DFT results

Calculations on Si(CH3)2(OH)(ads) on Mo(110) with optB88-vdW//rev-vdW-DF2 (remark: the same calculation in rev-vdW-DF2 missed its lab check) yield a formation energy referenced to gas-phase CH4, SiH4, H2O and H2 of -1.90 eV.
Calculations on the initial uptake of bis(acetylacetonato)dicarbonylruthenium with no inhibitor on bare Ru(0001) versus β-Si3N4(0001) with 6.0 OH and 6.0 NH per nm² (precursor at 10 Pa) with transition-state theory on optB88-vdW//r2SCAN+rVV10 (no better than guessing on published processes) (remark: r2SCAN+rVV10 missed its lab check on sticking probabilities; first steps on ideal surfaces, not a film's selectivity; the slab has a lower form; this approach missed its lab check on selectivity; uptake on Ru(0001) may be too high; uptake on hydroxylated Si3N4 may be too low) yield a decimal log of the ratio of uptake rates on Ru(0001) and on OH-terminated Si3N4 at 150 °C of 8.9, a decimal log of the ratio of uptake rates on Ru(0001) and on OH-terminated Si3N4 at 250 °C of 7.8 and a decimal log of the ratio of uptake rates on Ru(0001) and on OH-terminated Si3N4 at 350 °C of 7.5.
Calculations on the reaction O-H* + SiMe3(NMe2) → O-SiMe3* + HNMe2 (SiMe3(NMe2) = (dimethylamino)trimethylsilane) on hydroxylated hexagonal La2O3(0001) (10.0 OH/nm²) (1.20 nm² surface unit cell, gas-phase pressure of 10 Pa) with transition-state theory on ωB97M-V//r2SCAN+rVV10 (remark: not checked against measurements; the slab has a lower form; the surface has many forms, and lower ones may exist) yield an Arrhenius activation energy for product desorption into the gas phase at 250 °C of 0.54 eV and a log10 of the desorption rate constant of the gaseous product in s⁻¹ at 250 °C of 11.1.
With HSE06 on r2SCAN geometries, we obtain for a Zn atom (bonded to 4 O at 1.93 to 2.09 Å) in amorphous InGaZnO4 (defect-free, quenched sample 7) (remark: such values missed their lab check; a learned potential made the glass) an electric quadrupole interaction constant C_Q(⁶⁷Zn) of 17.8 MHz.
With r2SCAN-D4/SMD//B3LYP-D4, we obtain for the reaction of the OH⁻ anion with Si(OH)3–OSi(OH)3 (model compound for SiO2) that cleaves the Si–O linkage in water (3 extra explicit H2O, [etchant] = 1 M, associative pathway) (remark: this method missed its lab check) a ΔG‡ at 25 °C (maximum rise in G from the reactants or any prior minimum) of 50.8 kJ mol⁻¹ and a log10 of the reaction rate per bond in 1/s from the Eyring equation at 25 °C with 1 M etchant of 3.9.
Calculations on the reaction O-H* + CoCp(CO)2 → O-Co(CO)2* + CpH (CoCp(CO)2 = dicarbonyl(cyclopentadienyl)cobalt) on a-SiO2 slab with 4.1 surface OH per nm² (1.45 nm² surface unit cell, gas-phase pressure of 10 Pa) with transition-state theory on ωB97M-V//r2SCAN+rVV10 (remark: r2SCAN+rVV10 missed its lab check on sticking probabilities; a lower path may exist; one patch of a glass that a learned potential made; other bonds change too; the slab has a lower form) yield a common logarithm of the net per-site reaction rate in s⁻¹ at 150 °C, competition from other reactions ignored of -12.9, a common logarithm of the net per-site reaction rate in s⁻¹ at 250 °C, competition from other reactions ignored of -10.5, a common logarithm of the net per-site reaction rate in s⁻¹ at 350 °C, competition from other reactions ignored of -8.9 and a common logarithm of the net per-site reaction rate in s⁻¹ at 450 °C, competition from other reactions ignored of -7.7.
With HSE, we obtain for Sc- and Nb-codoped o-ZrO2 (Pca2₁), Sc at 3.12% and Nb at 3.12% of the cation sublattice (zero external stress, random alloy modelled by one Zr30ScNbO64 SQS) a direction-averaged clamped-strain static permittivity of 25.3, a static dielectric constant along the long a axis at fixed strain of 21.3, a static dielectric constant along b at fixed strain of 27.3 and an ε_33^S (static, polar axis c) of 27.2.
Calculations on fluorinated m-HfO2(-111) (18.3 F/nm²) with adsorbed ClF3 (coverage 0.76 × 10¹⁴ cm⁻², molecular state) with HSE06-D3//r2SCAN+rVV10 (remark: not checked against measurements; partly dissociated, with a bond stretched by over 18%; the surface is metastable, as it has a lower form; a bond of the surface opens) yield an adsorption energy, defined as E(adsorbate/surface) − E(surface) − E(free adsorbate) of -0.86 eV.
With r2SCAN + one-dimensional multiphonon theory with HSE06 coupling, we obtain for a substitutional gold impurity at the indium site in zinc-blende indium phosphide (No. 216) (N↑ − N↓ equivalent to 1 μB at q = -1 and 0 μB at q = -2) (remark: other routes probably dominate; such values missed their lab check badly, and real capture can be far faster) an electron capture cross-section σ_n at room temperature via direct multiphonon emission, defect charge q = -1 before capture of 4.8e-18 cm².
With ωB97M(2)//PBE0-D3(BJ), we obtain for the gas-phase reaction V(NHtBu)4 → V(NHtBu)3 + NHtBu (remark: not checked against measurements) a bond-breaking enthalpy at 298 K of 327.7 kJ mol⁻¹.
With r²SCAN, we obtain for cubic ruthenium aluminide (No. 221) (one-dimensional strain normal to (111), laterally clamped) (remark: run without spin, though a magnetic state lies lower at the highest stress; past the first instability in r2SCAN) an energy relative to the unstrained structure at 18% tensile strain of 319.6 meV atom⁻¹, an energy relative to the unstrained structure at 21% tensile strain of 401.2 meV atom⁻¹, an energy relative to the unstrained structure at 24% tensile strain of 483.7 meV atom⁻¹, an energy relative to the unstrained structure at 27% tensile strain of 566.1 meV atom⁻¹, an energy relative to the unstrained structure at 30% tensile strain of 648.9 meV atom⁻¹ and an energy relative to the unstrained structure at 33% tensile strain of 731.7 meV atom⁻¹.
With r²SCAN, we obtain for a substitutional magnesium impurity at the silicon site neighboring a vacancy on the nitrogen sublattice in beta-silicon nitride (charge -1, Cs symmetry, local vibrational mode: the highest of 2, mostly of atoms other than the defect's Mg) a mode kinetic energy fraction on N at 1.94 Å from the defect Mg atom (higher value of 2 such neighbors) of 0.42 and a fractional contribution to the mode's kinetic energy from the smaller contributor of 2 nitrogen atoms 1.94 Å from the defect's magnesium of 0.31.
With PBE0-D3(BJ)/SMD//B3LYP-D4 with 12 explicit outer waters, we obtain for the formation of [WO2(C3H2O4)(OH)2]²⁻ from [WO4]²⁻ and C3H4O4 in aqueous solution (ligand, in any protonation state: malonate) (remark: not checked against measurements, and ωB97M-V/SMD's mean absolute error on binding constants is 1.8 log units) a common logarithm of the reaction equilibrium constant at 25 °C of 4.1.
Calculations on an intermediate of the gas-phase ligand exchange Ir(EtCp)(chd) + AlH3 → IrH(chd) + AlH2(EtCp) (singlet, with both the old and the new bonds; chd: 1,3-cyclohexadiene) with ωB97X-D3(BJ) yield an Al–C separation for the bond created by the reaction of 2.00 Å and a Mayer bond index of the Al-C bond that the reaction creates of 1.12.
Calculations on the reaction Al(C2H5)2(acac)* → Al(C2H5)(acac)* + C2H5* on Al/Ni-terminated NiAl(110) (acac: acetylacetonate) with harmonic transition-state theory on rev-vdW-DF2 (remark: this method missed its lab check on barriers) yield a log10 of the forward rate constant in s⁻¹ at 200 °C of 3.5, a log10 of the forward rate constant in s⁻¹ at 300 °C of 4.9, a log10 of the forward rate constant in s⁻¹ at 400 °C of 6.0, a common logarithm of the rate constant of the back reaction in s⁻¹ per site, at 300 °C and unit coverages of 1.2 and a log10 of the reactive sticking coefficient at 300 °C of -6.7.
With r²SCAN, we obtain for O-site N in amorphous Ga-Zn mixed oxide ([Ga]:[Zn] = 1:2) (on O site, pre-defect bond distances 1.87 Å to Ga and 1.99/2.20/2.21 Å to Zn, E_C − E_F = 0, w.r.t. ½N2 and ½O2) (remark: a learned potential made the glass; not checked against measurements, and a related check on crystals missed; a single hole may be bound too weakly; one site in one model) a formation energy in charge state 0 of 4.14 eV.